β-Si3N4 (P63/m), Se on N's site, on the 2c site with 3 Si neighbours at a mean 1.73 Å; r2SCAN with HSE06 band edges (remark: this method missed its lab check on levels); zero-phonon energy for hole capture at a centre of charge -1: 3.70 eV; relaxation energy for hole capture in charge state -1: 1.12 eV; average vibrational quantum for hole capture by a center of charge -1: 72 meV; lower-bound estimate of the Huang–Rhys parameter S for hole trapping in charge state -1: 15.5; crossing-point barrier for nonradiative multiphonon hole capture by the center in charge state -1: 1.48 eV; emission linewidth at 300 K for hole capture by the -1 charge state: 0.71 eV
gaseous GaMe(NH2)⁻, singlet, anion of: amido(methyl)gallium; ωB97X-D3(BJ); Ga–C interatomic distance: 2.095 Å; Ga–N interatomic distance: 1.932 Å; C–Ga–N angle: 95 deg
a-InGaZnO4 (cooling rate 270 K/ps), O atom (of a hydroxyl; neighbours Zn at 2.09 Å (which has 4 O), In at 2.18 Å (5 O), In at 2.23 Å (5 O); H at 1.027 Å; 1.03 Å from the defect) at interstitial H (charge +1; as a hydroxyl; nearest metals In at 2.4 Å, In at 2.6 Å, Zn at 2.8 Å, Zn at 2.8 Å and Ga at 2.8 Å); HSE06 ΔSCF on r2SCAN geometries (remark: a learned potential made the glass; without the cell's charged background, about 0.2 eV higher per unit of positive charge); O 1s core-level binding energy shift relative to the O average in the defect-free film: 1.31 eV
the aqueous cleavage of the Ge-H bond of GeH(GeH3)2-H (a cluster model of germanium) by water, no further explicit waters, etchant at 1 mol/L, direct path with no adduct; r2SCAN-D4/SMD//B3LYP-D4 (remark: this method missed its lab check; the change with temperature is unreliable; ωB97M-V's barriers for Ge and SiGe are far above those from measured etch rates); log10(k_Eyring/s⁻¹) per bond at 80 °C in pure water: -17.6; log10(k_Eyring/s⁻¹) per bond at 160 °C in pure water: -12.8
the gas-phase ion-pair formation e⁻ + RuCpH → RuCp⁺ + H⁻ + e⁻; ωB97M-V//ωB97X-D3(BJ) (remark: not checked against measurements); thermochemical threshold at 0 K: 8.13 eV
TiN(111), with a full layer of O in the places of the next N, and H on one O in three versus methylated amorphous SiO2 (a model of SiOCH), with 2.8 Si-CH3 and 1.4 OH per nm², initial uptake of bis(ethylcyclopentadienyl)ruthenium after the inhibitor acetic acid (100 Pa; a full layer wherever it stays), precursor at 10 Pa; transition-state theory on r2SCAN+rVV10 (no better than guessing on published processes) (remark: this method missed its lab check on sticking probabilities; first steps on ideal surfaces, not a film's selectivity; one patch of a glass that a learned potential made; the limits are for a further step that takes 1 s or no time; the slab may have a lower form; this approach missed its lab check on selectivity; uptake on oxidised TiN is rough); lower bound on log₁₀(r_TiN,ox/r_SiOCH) for oxidized TiN at 150 °C: 12.7; upper bound of the log10 uptake-rate ratio of oxidised TiN to SiOCH at 150 °C: 29.3
bare Cu(111), reaction HfCpCl3 → HfCl3* + C5H5* (HfCpCl3 = trichloro(cyclopentadienyl)hafnium) at a full inhibitor layer of acetylacetone (enol) (bound by Hacac → C5H7O2* + ½ H2; 2.7 per nm²), 1.48 nm² cell, gas at 10 Pa; transition-state theory on optB88-vdW//r2SCAN+rVV10 (remark: not checked against measurements; from a constrained structure, not a true saddle; includes a rearrangement of the surface; the inhibitors move aside, over an unknown barrier; the product can fall back, so it assumes a further step that takes 1 s; with estimated vibrations); log10 of the net rate per site in s⁻¹ at 150 °C, ignoring competing reactions: -4.1; log10 of the net rate per site in s⁻¹ at 250 °C, ignoring competing reactions: -3.6; log10 of the net rate per site in s⁻¹ at 350 °C, ignoring competing reactions: -4.2
theta-Al2O3, interstitial tungsten (W_i) diffusion, path: the lowest for long-range travel along one line, charge +2; DFT-r2SCAN (remark: a rival form or path lies close; the supercell may bias an open shell's anisotropy; not checked against measurements); ∂Em/∂ε_biax in the (001) plane, tensile strain positive: 13 meV/%; strain coefficient of the migration energy under uniaxial tension along [100]: -73 meV/%
Sn-N bond-breaking reaction in wet etching of an oxidized tin nitride surface (modeled as the cluster Sn(OH)3-NHSn(OH)3) by aqueous H3PO4, 3 further explicit waters, etchant at 1 mol/L, a path on which the metal first binds the new group; ωB97M-V/SMD//B3LYP-D4 (remark: this method missed its lab check; includes the metal's uptake of water; the metal may hold too few waters; forms with a further bridge, which can be much lower, were left out); complexation free energy at 25 °C (reactant complex minus separated reactants): -59.6 kJ mol⁻¹; Gibbs free energy of the first transition state (Sn-O bond formation) relative to the separated reactants at 25 °C: -52.2 kJ mol⁻¹; G(intermediate) − G(separated reactants) at 25 °C (bond intact, new non-aqua ligand on the metal): -119.5 kJ mol⁻¹; ΔGPC relative to isolated reactants (T = 25 °C): -85.5 kJ mol⁻¹
H-covered AlN(000-1), reaction InCH3(g) → InCH3* (adsorption of a growth species), H on three top atoms in four, 1.00 nm² cell; r2SCAN+rVV10 (remark: charges from the smooth valence density); Bader charge of the adsorbed In atom: 0.46 e; Bader charge of the adsorbed C atom: -0.36 e
an isolated pair of neutral V and In atoms, lowest electronic state found, relative to the separate atoms; scalar-relativistic CCSD(T) (remark: not checked against measurements); interaction energy at a separation of 0.7 Å: 589.6 eV; interaction energy at a separation of 0.8 Å: 356.4 eV; interaction energy at a separation of 0.9 Å: 227.0 eV; interaction energy at a separation of 1 Å: 149.7 eV; interaction energy at a separation of 1.1 Å: 100.8 eV; interaction energy at a separation of 1.2 Å: 68.28 eV
gaseous CrOF4⁺, doublet, rearranged, cation of: tetrafluorooxochromium; ωB97X-D3(BJ); zero-point energy: 0.341 eV; lowest harmonic vibrational wavenumber: 60 cm^-1; highest harmonic frequency ω_max: 1216 cm^-1
unimolecular decomposition of the free WO2 cation to O + WO⁺; ωB97M-V//ωB97X-D3(BJ) (remark: not checked against measurements); E_diss at 0 K: 5.81 eV
SiOCH, modeled as methylated amorphous SiO2 with 2.8 Si-CH3 and 1.4 OH per nm², reaction O-H* + SiMe2(nBu)(NMe2) → O-SiMe2(nBu)* + HNMe2 (SiMe2(nBu)(NMe2) = butyl(dimethylamino)dimethylsilane), 1.45 nm² cell, gas at 10 Pa; transition-state theory on rev-vdW-DF2//r2SCAN+rVV10 (remark: this method missed its lab check on sticking probabilities; one patch of a glass that a learned potential made; the slab may have a lower form); Arrhenius activation energy of the reaction from the adsorbed state at 250 °C: 0.64 eV; decadic logarithm of the rate coefficient in s⁻¹ for reaction out of the adsorbed state at 250 °C: 5.2; log10(k_rev/s⁻¹) at 250 °C: 0.1; log10 γ (γ = reaction probability per collision) at 250 °C: -5.1
amorphous oxide with a metal composition of In:Ga:Zn = 2:2:1, O atom (bonded to 2 In and 1 Zn at 2.06 to 2.13 Å), defect-free, quenched sample 3; LAK on r2SCAN geometries (remark: such values missed their lab check; a learned potential made the glass); nuclear quadrupole coupling constant C_Q of ¹⁷O: 5.68 MHz
gas-phase reaction BH2(OiPr) → BH(OiPr) + H; PBE0-D3(BJ) (remark: not checked against measurements); bond dissociation enthalpy at 298 K: 416.6 kJ mol⁻¹; ΔrS(298 K, 1 bar): 119 J/(mol K)